Zn3BeO4 (space group I-42m), at 300 K; r2SCAN meta-GGA; frequency ω at which the normalized cumulative κL of 100 nm grains reaches 50%: 95 cm-1; frequency ω at which the normalized cumulative κL of 100 nm grains reaches 90%: 183 cm-1
Y3O4Br (space group Cmcm), at 300 K; r2SCAN meta-GGA; frequency ω at which the normalized cumulative κL of 100 nm grains reaches 50%: 117 cm-1; frequency ω at which the normalized cumulative κL of 100 nm grains reaches 90%: 302 cm-1
Sc2Se3 (space group P2_1/m), at 300 K; r2SCAN+rVV10; frequency ω at which the normalized cumulative κL of 100 nm grains reaches 50%: 60 cm-1; frequency ω at which the normalized cumulative κL of 100 nm grains reaches 90%: 156 cm-1
RbLuS2 (space group R-3m), at 600 K; r2SCAN+rVV10; frequency ω at which the normalized cumulative κL of 100 nm grains reaches 50%: 63 cm-1; frequency ω at which the normalized cumulative κL of 100 nm grains reaches 90%: 116 cm-1